## the gas-phase ion-pair formation e⁻ + SnH2(PMe3) → SnH(PMe3)⁺ + H⁻ + e⁻
ωB97M-V//ωB97X-D3(BJ) results
remark: not checked against measurements
0 K thermochemical limit for the reaction: 7.80 eV

## C [Fd-3m], Al on C's site next to interstitial H, in its lowest form at each charge
HSE06 results
remark: the pair may not be bound
ΔE^f (q = -2, E_F = E_v, hydrostatic, ΔV/V_0 = -1.5%): 696 meV
ΔE^f (q = -2, E_F = E_v, hydrostatic, ΔV/V_0 = +1.5%): -684 meV
change in defect formation energy at -2% biaxial strain in the (001) plane, most favorable orientation, charge state -2, Fermi level at the VBM: 1044 meV
change in defect formation energy at +2% biaxial strain in the (001) plane, most favorable orientation, charge state -2, Fermi level at the VBM: -2265 meV
formation enthalpy change of the defect in charge state -2 with uniaxial loading along [110] to -1% strain, preferred orientation, Fermi energy at the valence-band edge: 177 meV
formation enthalpy change of the defect in charge state -2 with uniaxial loading along [110] to +1% strain, preferred orientation, Fermi energy at the valence-band edge: -706 meV

## reaction Ti(N(CH3)2)2N* → Ti(N(CH3)2)N* + N(CH3)2* on N/Ti-terminated TiN(100)
r2SCAN+rVV10//rev-vdW-DF2 results
remark: the same calculation in rev-vdW-DF2 missed its lab check
activation barrier relative to the adsorbed reactant: 2.03 eV

## clean cobalt (0001) surface, bis(cyclopentadienyl)dihydridomolybdenum adsorbed, 0.84 nm² slab cell, gas phase at 10 Pa
transition-state theory on optB88-vdW//r2SCAN+rVV10 results
remark: not checked against measurements; crowded by its periodic images; the adsorbed molecule has a nearly broken bond
log10 θ_eq of the intact molecule at 250 °C, neglecting reactions: 0.0

## Si2N2O [Cmc21], Fe on Si's site, charge 0, spin 2, about C1 symmetry, nucleus: N with 2 Si at 1.73 Å and 1 Fe at 1.81 Å, 1.81 Å from the atom with the most spin
HSE06 results
¹⁴N Fermi contact hyperfine constant: 2.28 MHz
nitrogen-14 anisotropic hyperfine parameter (A∥ − a)/2: -3.07 MHz
atomic spin population (Voronoi partitioning): -0.048 electrons
PAW-sphere s spin population of the atom: 0.001 electrons
site-projected net spin of p character (PAW sphere): -0.051 electrons

## reaction intermediate of ScCl3 + AlH3 → ScHCl2 + AlH2Cl (ligand exchange, gas phase), 2S+1 = 1, both reactant-side and product-side bonds present
PBE0-D3(BJ)//ωB97X-D3(BJ) results
remark: not checked against measurements
ΔH(298 K) relative to separated reactants: -151.2 kJ mol⁻¹

## ring fragment cyclo[CH2CH2CH2CH2CHCH] bound to the Si-terminated (111) surface of C54-type TiSi2
detailed balance with unit sticking on r2SCAN+rVV10//rev-vdW-DF2 results
remark: the same calculation in rev-vdW-DF2 missed its lab check on binding energies
log10 k_des (s⁻¹) at 200 °C: 8.8
log10 k_des (s⁻¹) at 300 °C: 10.3
log10 k_des (s⁻¹) at 400 °C: 11.4

## single F-for-O substitution in a low-density model of amorphous InGaZnO4 at 5.24 g/cm³, E_F − E_CBM = 0, vs. ½F2 and ½O2
r2SCAN results
remark: a learned potential made the glass; not checked against measurements; some of its traps are shallow in r2SCAN, and may ionise in a larger cell
standard deviation of the formation energy over sites, charge state -1: 0.37 eV

## bare Ru(0001), inhibitor layer of butyltrihydroxysilane (bound by Si(nBu)(OH)3 → SiC4H11O3* + ½ H2), 1.57 nm² cell
optB88-vdW//r2SCAN+rVV10 results
remark: r2SCAN+rVV10 missed its lab check on layers' densities and losses
reaction energy per added molecule from 0 to 0.6 per nm²: -1.66 eV
reaction energy per added molecule from 0.6 to 1.3 per nm²: -1.84 eV
reaction energy per added molecule from 1.3 to 1.9 per nm²: -2.52 eV
reaction energy per added molecule from 1.9 to 2.5 per nm²: -2.18 eV
reaction energy per added molecule from 2.5 to 3.2 per nm²: -2.29 eV
reaction energy per added molecule from 3.2 to 3.8 per nm²: -2.69 eV

## W(100)
r2SCAN+rVV10 results
remark: the program warned about an electronic state; the slab's magnetism may be an artefact
d-band center ε_d (top-layer W, vs. E_F): 0.11 eV

## As–Pb pair (neutral atoms, isolated), classical trajectories on the repulsive branch of the lowest potential curve found, at the stated c.m. energy
scalar-relativistic MP2 results
remark: not checked against measurements; less sure, as one determinant describes the pair poorly
momentum-transport cross section for collisions at 1000 eV: 1.88 Å²

## tetragonal (P42/nmc) HfO2 with Lu on 6.25% of the cation sites and compensating vacancies on 1.56% of the O sites, stress-free, one quasi-random Hf30Lu2O63 cell
HSE06 results
remark: not checked against measurements
mean optical dielectric constant: 4.42

## amorphous InGaZnO_x (In/Ga/Zn molar ratio 1/2/1), In atom (neighbours O at 2.08, 2.11, 2.13, 2.15 and 2.19 Å; nearest metal Ga at 3.14 Å; 5.27 Å from the defect) at an O vacancy (charge +1; the missing O was bonded to 2 Ga and 1 Zn; nearest metals Zn at 1.8 Å, Ga at 1.9 Å, Ga at 2.3 Å, Ga at 2.9 Å and Ga at 3.6 Å)
LAK on r2SCAN geometries results
remark: a learned potential made the glass; this form is never the stable one in HSE06
integrated s spin density within the atom's PAW sphere: 0.005 electrons
spin-up minus spin-down p occupancy of the atom's PAW sphere: 0.005 electrons
atomic d spin population ρ_d within the PAW radius: 0.002 electrons

## gaseous ZnMePh⁺, doublet, cation of: methyl(phenyl)zinc
ωB97X-D3(BJ) results
zero point energy (ZPE): 3.394 eV

## Ag in place of one Al atom 4.0 Å below the Al-terminated Al3Ta(110) surface
rev-vdW-DF2 results
height of Ag relative to the top atomic plane of the clean surface: -3.90 angstrom
off-center displacement of Ag: 0.07 angstrom
minimum Ag–Ta interatomic distance: 2.80 angstrom
minimum Ag–Al interatomic distance: 2.81 angstrom
Bader charge of the silver atom: -1.03 e
largest shift in a host atom's position: 0.16 angstrom

## a-SiO2 in the dried state (surface concentration of free OH: 1.4/nm²) with Si sites that are strained and exposed, reaction O-H* + B2H6 → O-B2H5* + H2, surface cell area 1.45 nm²
optB88-vdW//r2SCAN+rVV10 results
remark: not checked against measurements; one patch of a glass that a learned potential made; other bonds change too; the slab has a lower form
reaction energy from the separated reactants to the separated products: -0.68 eV

## H in-diffusion at Si-terminated NiSi2(111), 2.0 H atoms/nm², from the lowest-energy site within 2.58 Å below the surface to the lowest-energy site at a depth of 2.58–5.16 Å
BEEF-vdW on rescaled rev-vdW-DF2 geometries results
remark: not checked against measurements
overall activation energy (no ZPE): 0.74 eV

## tetragonal dititanium nitride [P4_2/mnm], Al diffusing by the vacancy mechanism, substitutional on the Ti site, paired with V_Ti
r2SCAN results
remark: not checked against measurements; activation energies built on it missed their lab check
migration energy for three-dimensional diffusion: 2.42 eV
energy of the highest solute–vacancy exchange transition state above the lowest-energy solute–vacancy pair: 0.97 eV

## IrF6 as a crystalline solid, molecular solid, orthorhombic Pnma, 4 formula units per unit cell
r2SCAN+rVV10//rev-vdW-DF2 results
remark: the same calculation in rev-vdW-DF2 missed its lab check on differences between like compounds
static sublimation energy without vibrational contributions: 54.8 kJ mol⁻¹
ΔH_sub(298 K): 49.7 kJ mol⁻¹

## amorphous SiO2 between Mo(110) electrodes with 1.8 more O per nm², O atom (bonded to 2 Si at 1.64 to 1.70 Å with an angle of 102°; 3.6 Å from the defect's centre; 3.2 Å into the amorphous SiO2 from the electrode's outer plane) at Cl on O's site (2.0 Å into the amorphous SiO2 from the electrode's outer plane) in a stack
r2SCAN ΔSCF results
remark: atoms' shifts narrowly missed their lab check; one small model of the interface; the stack has a lower, rebuilt form; includes a wider rearrangement of the stack; atoms move off their sites; the shift's zero is unsure by a few tenths of an eV
O 1s XPS peak shift toward higher binding energy relative to the mean line of defect-free a-SiO2 at 3–5.5 Å from the metal: -1.46 eV

## zinc-blende SiGe [F-43m], point defect Se_Si, atomically ordered alloy, defect with charge q = +2
r2SCAN results
remark: such values missed their lab check; one k-point can split like atoms by about 0.3 eV
mean initial-state Ge 2p binding energy shift of 4 atoms at 2.6 Å from the defect centre, relative to the pristine crystal: 1.35 eV

## 4H-carborundum [P6_3mc], point defect Mo_Si, 4H phase, k-type Si position, uncharged defect, 2 unpaired e⁻
r2SCAN results
off-center displacement of Mo: 0.08 angstrom

## corundum (aluminium oxide), O_i-C_Al pair, charge +2, C1 symmetry, atom: the defect's O, with 1 O and 1 C as neighbours
r2SCAN results
ω_E (stiffest axis, all other atoms clamped): 808 1/cm
Einstein-oscillator wavenumber ν̃_E for one atom vibrating along its second-stiffest axis in an otherwise rigid lattice: 700 1/cm
Einstein wavenumber along the softest principal axis (all other atoms fixed): 362 1/cm

## amorphous In-Ga oxide (In:Ga = 1:1), O atom (bonded to 2 In and 2 Ga at 1.90 to 2.37 Å), defect-free, quenched sample 4
r2SCAN results
remark: such values missed their lab check; a learned potential made the glass
¹⁷O quadrupole coupling constant (C_Q): 2.62 MHz
quadrupolar asymmetry: 0.58

## ZrCl [R-3m]
PBEsol + Boltzmann transport with electron-phonon scattering results
remark: the same calculation in r2SCAN missed its lab check on Hall coefficients for a constant mean free path; without dispersion, so weakly bound layers or chains may lie too far apart; the lattice has imaginary phonons at 295 K in one or more functionals; so anisotropic that a polycrystal's value can lie far from the mean; numerically unsure, as it hardly conducts in one direction; the functionals disagree on the Hall coefficient's sign
normal Hall coefficient at 295 K (low field along a, negative for n-type conduction): -27.8 ×10⁻¹⁰ m³/C
ordinary Hall coefficient R_0 in the low-field limit (T = 295 K, H ∥ c, negative for electrons): 40.7 ×10⁻¹⁰ m³/C
orientationally averaged weak-field ordinary Hall coefficient at 295 K: -4.94 ×10⁻¹⁰ m³/C

## tetragonal HfGeTe [P4/nmm], after r2SCAN structural relaxation
LAK results
average carrier speed at the Fermi level: 8.51 ×10⁵ m/s

## the reaction SiCl3N(CH3)2* → SiCl2N(CH3)2* + Cl* on Si-terminated NbSi2(10-12)
rev-vdW-DF2 results
remark: this method missed its lab check
activation barrier relative to the adsorbed reactant: 0.49 eV
E_a,app (from the gas-phase reactant): -0.22 eV

## a free-standing (100) film of 6 cation layers cut from monoclinic (P21/c) HfO2, with 1 HCl taken up on each face per 27 Å² cell
one-shot HSE06 on r2SCAN+rVV10 orbitals and geometries results
remark: this method missed its lab check; sensitive to the arrangement of H; the k-mesh can miss a band edge
bulk-referenced ionization potential (average of the two surfaces): 9.45 eV

## H_i near the a-HfO2/a-InGa3Zn2O8 interface, z = 1.9 Å into a-InGa3Zn2O8 (z = 0 at interface 2), nearest bonded atoms 1 O at q = +1 and 1 In at q = -1
r2SCAN results
remark: one site in one model; shallow levels aren't counted; includes a wider rearrangement of the stack
stable charge state q for any E_F in the a-InGa3Zn2O8 gap: 1 e

## the aqueous reaction CH3C(O)OOH + GeF2(GeH3)2 → CH3COOH + GeF2(GeH3)(OGeH3), undissociated molecules at 1 mol/L in pure water, no explicit solvent
r2SCAN-D4/SMD//B3LYP-D4 results
remark: checked against only a few measurements
ΔG_rxn at 25 °C: -363.2 kJ mol⁻¹

## clean Si(001)-2x1 with its in-plane lattice constant changed by +1.5%, reaction SiH3CH3(g) → SiH2CH3* + H* (dissociative adsorption) at the two atoms of one dimer (bare Si and bare Si), 2.44 nm² supercell
transition-state theory on r2SCAN+rVV10 results
remark: this method missed its lab check on barriers
log10 of the reaction rate per free site in s⁻¹ from the gas at 1 Torr and 400 °C: 3.9
log10 of the reaction rate per free site in s⁻¹ from the gas at 1 Torr and 600 °C: 3.5
log10 of the reaction rate per free site in s⁻¹ from the gas at 1 Torr and 800 °C: 3.2
log10 of the reaction rate per free site in s⁻¹ from the gas at 1 Torr and 1000 °C: 3.1
log10 of the surface reaction rate constant in s⁻¹, starting from the adsorbed state, at 400 °C: 10.4
log10 of the surface reaction rate constant in s⁻¹, starting from the adsorbed state, at 600 °C: 10.8

## dissociation of adsorbed Ir(CH2CHCH2)(CO)3 into adsorbed Ir(CH2CCH2)(CO)3 and H on Ir(211)
rev-vdW-DF2 results
remark: this method missed its lab check; it probably has a faster way to split
activation barrier relative to the adsorbed reactant: 0.04 eV
E_a,app (from the gas-phase reactant): -3.94 eV